Crystal, System, Method, Result
first transition state in the aqueous cleavage of the B-N bond of B(OH)2-NHB(NH2)2 (a cluster model of boron nitride) by HF with H3O⁺, "3 further explicit waters, etchant at 1 mol/L, its parts already together, associative path; at this point: B-F forms and H transfer", ωB97M-V/SMD//B3LYP-D4, B-N Wiberg bond order (bond to the leaving group) 0.88; intrinsic atomic orbital charge on the central B 0.88 e; intrinsic atomic orbital charge on the leaving N -0.84 e; B-F Wiberg bond order (forming bond) 0.32
second transition state in the aqueous cleavage of the B-N bond of B(OH)2-NHBH2 (a cluster model of boron nitride) by water, "3 further explicit waters, in pure water, associative path; at this point: B-N breaks and 4 H transfers", ωB97M-V/SMD//B3LYP-D4, B-N Wiberg bond order (bond to the leaving group) 0.62; intrinsic atomic orbital charge on the central B 0.87 e; intrinsic atomic orbital charge on the leaving N -0.85 e
first transition state in the aqueous cleavage of the B-N bond of B(OH)2-NHB(NH2)2 (a cluster model of boron nitride) by F⁻, "3 further explicit waters, etchant at 1 mol/L, associative path; at this point: B-F forms", ωB97M-V/SMD//B3LYP-D4, B-N Wiberg bond order (bond to the leaving group) 0.92; intrinsic atomic orbital charge on the central B 0.87 e; intrinsic atomic orbital charge on the leaving N -0.86 e; B-F Wiberg bond order (forming bond) 0.27
fourth transition state in the aqueous cleavage of the B-N bond of B(OH)2-NHSiH3 (a cluster model of SiBN) by F⁻, "3 further explicit waters, etchant at 1 mol/L, associative path; at this point: B-N breaks", ωB97M-V/SMD//B3LYP-D4, B-N Wiberg bond order (bond to the leaving group) 0.27; intrinsic atomic orbital charge on the central B 0.91 e; intrinsic atomic orbital charge on the leaving N -0.93 e